DFT results

at 0 K, r2SCAN+D4 gives BiLuS3 [R3c, No. 161] a largest clamped electro-optic coefficient of 9.33 pm/V, a maximum n³r (clamped) of 223.7 pm/V and a maximum clamped electro-optic figure of merit n³r/ε (ε along the field) of 5.66 pm/V.

at 0 K, r2SCAN+rVV10 gives Ag2BaS4Si [I-42m, No. 121] a largest clamped electro-optic coefficient of 2.22 pm/V, a clamped n³r along the optimal direction of 30.8 pm/V and a maximum clamped n³r/ε (ε along the applied field) of 3.11 pm/V.

at 0 K, r2SCAN predicts that chalcopyrite MgP2Sn has a largest clamped electro-optic coefficient of 3.27 pm/V, a clamped n³r along the optimal direction of 76.2 pm/V and a maximum clamped n³r/ε (ε along the applied field) of 7.18 pm/V.

at 0 K, r2SCAN+rVV10 predicts that LiTlMg2Te3 [P3m1] has a largest clamped electro-optic coefficient of 7.45 pm/V, a clamped n³r along the optimal direction of 104.1 pm/V and a maximum clamped n³r/ε (ε along the applied field) of 10.44 pm/V.